r²SCAN+rVV10 run on TbSnGe [Cmcm], (010) surface finished: workfunction = 4.3 eV
r2SCAN run on MgPd6Al8(11-23) surface [R-3] finished: workfunction = 4.3 eV
LDA run on Ca2InN(011) surface [Cmcm] finished: workfunction = 3.1 eV
r2SCAN run on Cu3Au-type HfIr3(111) surface finished: workfunction = 4.8 eV
r2SCAN run on Nb2Mn3Co(21-30) surface [P63/mmc] finished: workfunction = 3.9 eV
r2SCAN run on LiGaGe(21-30) surface [P63mc] finished: workfunction = 3.9 eV
r2SCAN run on ZrWMo(211) surface [Imma] finished: workfunction = 3.9 eV
r2SCAN run on Pd4Cu [I4/mmm], (105) surface finished: workfunction = 5.1 eV
PBEsol run on Y2Ni2Cu(011) surface [Immm], no spin finished: workfunction = 3.0 eV
r2SCAN run on UMoC2(111) surface [Pnma] finished: workfunction = 3.5 eV
r2SCAN run on Ta5GaSn2(100) surface [I4/mcm] finished: workfunction = 3.8 eV
r2SCAN run on TiAg3(021) surface [Pmmn] finished: workfunction = 4.2 eV
r2SCAN run on Pd8Ge2As(40-1) surface [C2/m] finished: workfunction = 4.5 eV
r2SCAN run on FeCoP(001) surface [Pnma] finished: workfunction = 4.5 eV
r2SCAN run on Ti5GaSb2(112) surface [I4/mcm] finished: workfunction = 3.8 eV
r2SCAN run on Fe5Al4 [I4/mmm], (301) surface finished: workfunction = 4.6 eV
r2SCAN run on TiNi6Zn5(121) surface [P2/m], no spin finished: workfunction = 4.8 eV
PBEsol run on beta-diniobium nitride(10-10) surface [P-31m] finished: workfunction = 3.4 eV
r2SCAN run on SrCa2Ag [Cmcm], (010) surface finished: workfunction = 2.7 eV
r2SCAN run on NpPd8(110) surface [I4/mmm] finished: workfunction = 4.8 eV
r2SCAN run on SrZn3Ga(110) surface [I-4m2] finished: workfunction = 3.6 eV
r2SCAN run on Sm2Rh3Ge(20-25) surface [R-3m] finished: workfunction = 3.5 eV
r2SCAN run on Na2Au [I4/mcm], (101) surface finished: workfunction = 2.7 eV
r2SCAN run on Co5SiB2(310) surface [I4/mcm] finished: workfunction = 4.8 eV